formula	space group	case	method	remark	result
uncovered (0001) surface of beta-phase Si3N4	-	etch step COF2(g) → COF (on 1 N and 1 Si) + F (on 1 Si) (COF2 breaking its C-F bond), in-plane cell area of 1.50 nm²	rev-vdW-DF2//r2SCAN+rVV10	not checked against measurements; the surface is metastable, as it has a lower form	energy of the product state with respect to the non-interacting reactants -5.76 eV
Si0.5Ge0.5(100)-(2×1), with one F on each dimer atom	-	etch step (*Si)SiF3 + *Ge-F → *Si + *Ge + SiF4(g) (SiF4 leaving, with a neighbour's F; once the site has reacted with 2 F2), at a site where one Si atom starts bonded to F at 1.56, F at 1.59, F at 1.60, Si at 2.34 Å, 1.22 nm² cell	r2SCAN+rVV10	one random arrangement of the alloy	change in zero-point energy from initial state to transition state -0.02 eV; ΔZPE of reaction with the products at infinite separation -0.02 eV
otherwise clean Si(001) 2×1 surface with one C atom in the nearest equivalent outermost-layer site not bonded to the site	-	reaction SiH2* → SiH* + H* (decomposition of an adsorbed fragment; the group's H moves to a surface Si atom that is two bonds from its site) bridging the two atoms of one dimer (Si and Si), surface supercell of 2.36 nm²	transition-state theory on RPBE//r2SCAN+rVV10	r2SCAN+rVV10 missed its lab check on barriers; the path was followed in a higher electronic state	common logarithm of the reaction rate constant over the barrier (s⁻¹) at T = 400 °C 5.4; common logarithm of the reaction rate constant over the barrier (s⁻¹) at T = 600 °C 7.1; common logarithm of the reaction rate constant over the barrier (s⁻¹) at T = 800 °C 8.2; common logarithm of the reaction rate constant over the barrier (s⁻¹) at T = 1000 °C 9.0
H-passivated Si(111) (initially one H per top-layer Si) with HF added at a coverage of 0.9 nm⁻²	-	recoil ejection of SiF from the surface, SiF recoiling as a unit along the outward normal, bound to the surface by 3 Si–Si bonds, its Si initially 1.63 Å below the uppermost atom, 1.15 nm² supercell at 0 K	r2SCAN+rVV10 on r2SCAN geometries	the same calculation in r2SCAN missed its lab check on differences between elements' cohesive energies	energy to remove a neutral SiF fragment to infinity without any relaxation 6.74 eV
layered hexagonal (held flat) AlN with Sc on 16.7% of the cation sites	-	clamped to the wurtzite phase's (0001) plane at +3% biaxial strain, one quasi-random Al40Sc8N48 cell	DFT (PBEsol)	not checked against measurements	a-axis length 3.283 Å; c 4.305 Å
clean (111) surface of copper	-	O atom (bonded to H and S) of intact adsorbed MeSO3H, surface concentration Γ = 1.14 nm⁻²	RPBE ΔSCF on r2SCAN+rVV10 geometries	its lab check passed, but had no case like this	O 1s binding energy (referenced to the Fermi level, calibrated to one measured line) 533.16 eV
(001)Si/SiO2 structure (model no. 3)	-	Si atom (bonded to 3 Si at 2.33 to 2.35 Å; 2.5 Å from the defect's centre; 3.3 Å into the Si from the interface) at a Si vacancy (charge +1; spin moment 1 μB; 4.8 Å into the Si from the interface) in a stack	HSE06 hybrid DFT	one small model of the interface	IAO-derived net atomic charge q(Si) in the ground state 0.10 e
bare Mo(110)	-	reaction MoO2(acac)2 → C10H13MoO6* + H* (by C-H scission; MoO2(acac)2 = bis(acetylacetonato)dioxomolybdenum) at a full inhibitor layer of bis(dimethylamino)dimethylsilane (bound by SiMe2(NMe2)2 → SiC6H17N2* + ½ H2; 2.0 per nm²), 1.54 nm² cell	optB88-vdW//r2SCAN+rVV10	not checked against measurements; the inhibitors move aside, over an unknown barrier	transition-state energy referenced to the reactants at infinite separation -0.33 eV; change in transition-state energy on inhibition, inhibited minus uninhibited, most favourable site on each surface 5.41 eV
hexagonal Hf5GaSn3	P63/mcm	crystal structure from r2SCAN	r2SCAN + Boltzmann transport with a constant mean free path	not checked against measurements	transverse orbital magnetoresistance Δρ/ρ at Bλ = 100 T nm (averaged over three axes) 4.2 %; transverse orbital magnetoresistance Δρ/ρ at Bλ = 1000 T nm (averaged over three axes) 79 %; orbital contribution to the longitudinal magnetoresistance at Bλ = 100 T nm, averaged over x, y and z 1.6 %; orbital contribution to the longitudinal magnetoresistance at Bλ = 1000 T nm, averaged over x, y and z 22 %
a Si dangling bond (backed by two N and one O) with Sb in place of the Si near the interface of SiO2 on Si3N4	-	0.7 Å into the amorphous Si3N4 from interface 2	r2SCAN meta-GGA	one site in one model; the glass itself may hold the carrier; the same calculation in HSE06 missed its lab check	-1/-2 CTL referenced to the VBM of amorphous Si3N4 2.93 eV
an O vacancy near the interface of nitrided SiO2 on the polar faces of 4H-SiC	-	3.9 Å into the amorphous SiO2 from interface 1, the Si face, (0001), of 4H-SiC against nitrided SiO2, at a site bonded to 2 Si	r2SCAN meta-GGA	one site in one model; one charge is only metastable; the same calculation in HSE06 missed its lab check	(+1/0) charge transition level above the VBM of 4H-SiC -0.42 eV; (0/-1) charge transition level above the VBM of 4H-SiC 2.97 eV
aqueous [RuF4(OH)(H2O)]²⁻ ion	-	doublet state, octahedral geometry	ωB97M-V/SMD//B3LYP-D4 with no outer waters	-	highest occupied MO energy -7.724 eV; LUMO eigenvalue (state may have diffuse character) 0.971 eV; gas-to-solution transfer energy (continuum solvent model) -964.2 kJ/mol; dipole moment about the center of mass 8.49 D
P42/nmc tetragonal Hf0.5Zr0.5O2, Mn on 9.38% of cation sites, compensating O vacancies on 4.69% of O sites	-	σ = 0, single SQS configuration, Zr15Hf14Mn3O61	DFT (PBEsol)	not checked against measurements; the tetragonal cell is distorted, and is tetragonal only on average; an electronic state is unsure	computed band gap (counting any defect levels) 1.43 eV
rutile phase of TiO2	-	(110) film at +3% biaxial strain, space group Ima2, the ideal rutile cell's axes a ≤ b	DFT (PBEsol)	the same calculation in PBEsol on the r2SCAN+rVV10 structure missed its lab check	clamped-ion permittivity ε∞,a 6.82; electronic dielectric constant ε∞ along b 6.82; high-frequency dielectric constant along c 8.21
P42/nmc tetragonal Hf0.5Zr0.5O2, Y on 12.5% of cation sites, compensating O vacancies on 3.12% of O sites	-	Hf14Zr14Y4O62 SQS supercell, one configuration, matched to the polar phase's (001) plane at 0% biaxial strain, own lowest-energy orientation	r2SCAN meta-GGA	the same calculation in r2SCAN+rVV10 missed its lab check; the tetragonal cell is distorted, and is tetragonal only on average	mean static relative permittivity at constant strain 29.4; clamped out-of-plane static dielectric constant with the c axis lying in the film plane 32.4; lowest principal low-frequency permittivity at constant strain, electronic plus ionic 23.5; intermediate principal clamped static permittivity ε^S 30.8; greatest principal value of the static relative permittivity tensor at zero strain change 34.0
LaPdCd	P-62m	r2SCAN structure	r2SCAN with spin–orbit coupling + Boltzmann transport with a constant mean free path	not checked against measurements	transverse orbital magnetoresistance Δρ/ρ at Bλ = 100 T nm (averaged over three axes) 3.0 %; transverse orbital magnetoresistance Δρ/ρ at Bλ = 1000 T nm (averaged over three axes) 66 %; orbital contribution to the longitudinal magnetoresistance at Bλ = 100 T nm, averaged over x, y and z 1.5 %; orbital contribution to the longitudinal magnetoresistance at Bλ = 1000 T nm, averaged over x, y and z 28 %
SiGe (F-43m) at a substitutional Sb doping level of 7.3×10²⁰ cm⁻³ (Ge-site dopant fraction x = 3.12%)	-	periodically doped ordered alloy, neutral impurities, r2SCAN cell parameters from before doping, excluding SOC	r2SCAN meta-GGA	the same calculation in HSE06 missed its lab check	Fermi level with the valence band maximum set to zero 0.988 eV; electron optical effective mass 0.370 m₀; bare plasma energy 1.65 eV
polar Pca2₁ phase of Hf0.5Zr0.5O2 with 6.25 cat.% Y and compensating vacancies on 1.56% of O sites	-	(111) layer under equibiaxial strain of +1%, one Hf15Zr15Y2O63 special quasi-random cell, domain-wall-free polarization reversal through the tetragonal phase	r2SCAN+rVV10	this method missed its lab check; real films switch at far lower fields	intrinsic Ec from the steepest slope of the path (forward) 10.4 MV/cm; ideal coercive field from the steepest point of the switching energy profile, backward 8.4 MV/cm
amorphous InGaZnO4	-	O atom (bonded to 1 In and 2 Ga; 3.50 Å from the defect) at interstitial H (charge +1; as a hydroxyl; nearest metals Ga at 2.4 Å, Zn at 2.6 Å, Ga at 2.6 Å, Ga at 3.1 Å and Zn at 3.1 Å)	LAK on r2SCAN geometries	such values missed their lab check; a learned potential made the glass	oxygen-17 quadrupolar coupling C_Q 4.93 MHz
reaction Ru(EtCp)(dmpd)* → Ru(CH3C(CH2)CC(CH2)CH3)(EtCp)* + H* on Ru(10-11)	-	dmpd: 2,4-dimethylpentadienyl	r2SCAN+rVV10//rev-vdW-DF2	this method puts whole depositions too far uphill	reaction energy relative to isolated adsorbed species, without coadsorbate interactions -3.30 eV
initially clean Ni(111) after adsorption of 6.4 S atoms per nm²	-	reaction H2S(g) → S(surface) + H2(g), cell area 0.62 nm²	rev-vdW-DF2//r2SCAN+rVV10	r2SCAN+rVV10 missed its lab check; its electronic state is in doubt	cumulative average reaction energy up to this coverage, starting from zero -1.89 eV
dissociative electron attachment to gas-phase ScCl3(PH3) producing ScCl3⁻ and PH3	-	-	r2SCAN-D4//ωB97X-D3(BJ)	not checked against measurements	thermochemical threshold Eth(0 K) -0.93 eV
GaP	-	point defect V(Ga), charge -1, spin 1, about C3v symmetry, nucleus: Ga with 4 P at 2.34 to 2.37 Å, 2.34 Å from the atom with the most spin, mean of 3 alike	DD-PBE0 on HSE06 geometries	-	spin density integrated over the atom's Voronoi cell 0.007 electrons
amorphous fluorinated silicon oxide (SiOF) with 7 at.% fluorine (simulation cell Si36F8O68)	-	reaction Si-F + NH3 → Si-NH2 + HF of one molecule with one Si-F bond, at one 1.58 Å bond picked as typical, with the attacked Si bonded to F at 1.58, O at 1.60, O at 1.62 and O at 1.62 Å, and the leaving F to 1 Si, with the molecule beside it, before it reacts	r2SCAN+rVV10	the glass is a bond-switching model	Bader effective charge of the Si being attacked 3.28 e; net Bader charge on the departing F -0.84 e; q_Bader(N of the molecule) -1.17 e; Bader charge of the transferred hydrogen 0.40 e